DFT results

| Formula | System | Functional | Remark | Result |
|---|---|---|---|---|
| Si-N bond breaking by H2O, with assistance from H3PO4, in the water-solvated SiF3-N(CH3)2 cluster model of SiCN | 3 further explicit waters, etchant at 1 mol/L, associative path | LC-ωPBE-D3(BJ)/SMD//B3LYP-D4 | this method missed its lab check; no saddle was found, so a constrained structure stands in for it | Gibbs energy of the fourth transition state relative to the separated reactants (Si-N breaks, 25 °C) -3.5 kJ/mol |
| B–N bond breaking in the BN model cluster B(NH2)2–NHB(NH2)2 by H3O⁺ acid hydrolysis in water | 3 further explicit waters, etchant at 1 mol/L, associative path | ωB97M-V/C-PCM//B3LYP-D4 | this method missed its lab check; in ωB97M-V/SMD it lies below a neighboring minimum, so is no barrier from that side | Gibbs energy of the fourth transition state relative to the separated reactants (H transfer, 25 °C) -17.4 kJ/mol; Gibbs energy of the fifth transition state relative to the separated reactants (H transfer, 25 °C) -25.6 kJ/mol |
| the aqueous cleavage of the Si-O bond of Si(NH2)(OH)2-OSiH3 (a cluster model of silicon oxynitride) by OH⁻ with N(CH3)4⁺ | 3 further explicit waters, etchant at 1 mol/L, its parts already together, associative path | PBE0-D3(BJ)/SMD//B3LYP-D4 | this method missed its lab check | Gibbs energy of the fourth transition state relative to the separated reactants (Si-O breaks, 25 °C) 29.9 kJ/mol; Gibbs energy of the product complex relative to the separated reactants (25 °C) -21.4 kJ/mol |
| the aqueous oxidation of the Ga-As bond of Ga(OH)2(H2O)-AsH2 (a cluster model of GaAs) by HO2⁻ | 3 further explicit waters, etchant at 1 mol/L, multistep oxidation | ωB97M-V/SMD//B3LYP-D4 | this method missed its lab check; includes the metal's uptake of water; the metal may hold too few waters | Gibbs energy of the fourth transition state relative to the separated reactants (Ga-As breaks and 2 H transfers, 25 °C) -257.3 kJ/mol |
| aqueous cleavage of the Si-N bond of Si(NH2)F2-N(SiH3)2 (a cluster model of silicon nitride) by the HO2⁻ anion with its O-O bond intact | 3 further explicit waters, etchant at 1 mol/L, associative path | PBE0-D3(BJ)/SMD//B3LYP-D4 | this method missed its lab check; in ωB97M-V/SMD it lies below a neighboring minimum, so is no barrier from that side | Gibbs energy of the fourth transition state relative to the separated reactants (2 H transfers, 25 °C) -5.0 kJ/mol |
| H3PO4-assisted hydrolysis of the Si–N bond of Si(NH2)2-NH in the Si(NH2)2NH(SiH2NH)3 ring (a silicon nitride cluster model) in aqueous solution | 3 further explicit waters, etchant at 1 mol/L, associative path | r2SCAN-D4/SMD//B3LYP-D4 | this method missed its lab check; in ωB97M-V/SMD it lies below a neighboring minimum, so is no barrier from that side | Gibbs energy of the fourth transition state relative to the separated reactants (H transfer, 25 °C) -35.8 kJ/mol |
| the aqueous cleavage of the Si-N bond of SiF3-N(SiH3)2 (a cluster model of silicon nitride) by F⁻ | 4 further explicit waters, etchant at 1 mol/L, associative path | PBE0-D3(BJ)/SMD//B3LYP-D4 | this method missed its lab check | Gibbs energy of the fourth transition state relative to the separated reactants (Si-N breaks, 25 °C) -25.3 kJ/mol; Gibbs energy of the product complex relative to the separated reactants (25 °C) -54.0 kJ/mol |